Formula & Space group & System & Method & Remark & Result \\
\hline
Sc4InN5 & I4/m, no. 87 & - & PET-OMat-S (machine-learned potential) & - & formation enthalpy -1.50 eV per atom \\
(001) α-elemental tin surface & Fd-3m, no. 227 & 11.6 Å slab, dangling bonds saturated with H & r2SCAN+SOC & - & IP 4.81 eV \\
LaIn3 & Pm-3m, no. 221 & Ca_La, 1-in-8 replacement & GGA-PBE & - & unit cell dimension a 4.796 Å; mean dopant-site bond length (CN = 12) 3.362 Å; atomic volume change ΔΩ/Ω_0 -0.291 % \\
(001) Zr2N surface & P42/mnm, no. 136 & film 8.2 angstroms in thickness & rev-vdW-DF2 & - & work function φ 3.27 eV \\
Bi2Sb4Te9 & - & sheet & GGA-PBE & doubtful: it includes the strain energy of another functional's geometry & formation enthalpy -0.15 eV per atom \\
ZrTa2C3 & P-3m1, no. 164 & N_C (site 2 of 4), 1-in-18 replacement & r²SCAN & - & substitution energy E_sub -1.45 eV \\
(11-20) GaAl2As3 surface & P3m1, no. 156 & film 8.0 angstroms in thickness & LDA & doubtful: it includes the strain energy of another functional's geometry & surface formation energy 0.89 J/m^2 \\
TaVNb4N6 & P-62m & - & SCAN & doubtful: it includes the strain energy of another functional's geometry & mixing enthalpy with respect to P-62m TaNb2N3 and P-62m VNb2N3 -1.823 meV atom⁻¹ \\
ScCoSn & Fmmm, no. 69 & - & GGA-PBE & - & volume per atom 18.0 Å³ per atom \\
Ca2SnGe & Amm2, no. 38 & - & PET-OMat-S (machine-learned potential) & - & volume per atom 28.1 Å³ per atom \\
HfTiO4 & P21/m & (010) surface, 7.7 Å film & GGA-PBE & doubtful: it includes the strain energy of another functional's geometry & surface formation energy 0.47 J/m^2 \\
ScAlN2 & Cmmm, no. 65 & V_Al^×, +1.6% equibiaxial strain in (110) ∥ cubic {100}, supercell size: 32 atoms & r2SCAN+rVV10 & - & computed max. energy gap near E_F 1.081 eV; computed E_gap (HOMO-LUMO) 0.000 eV \\
GaAlO3 & R32 & - & GGA-PBEsol & - & volume per atom 9.1 Å³ per atom \\
(0001) Ba3GaN3 surface & P63/m, no. 176 & film 8.5 angstroms in thickness & GGA-PBEsol & - & electron affinity (EA) 2.36 eV \\
Ni2AuSn & Fm-3m & - & GGA-PBE & - & computed energy gap 0.00 eV \\
SrHfSe6 & - & sheet & GGA-PBE & - & computed energy gap 0.00 eV \\